Simulation summary

Compound, Symmetry, Theory, Remark, Top optical phonon [cm⁻¹]
tetragonal Cs2SCl4Br2, I4/mmm, PBEsol, without LO-TO splitting, 334
monoclinic Rh3Cu7, Cm, PET-OMat-S (machine-learned potential), without LO-TO splitting, 255
monoclinic C8H6O2, P21/c, rVV10, without LO-TO splitting, 3202
InPS3Se, P1, PBEsol, without LO-TO splitting, 535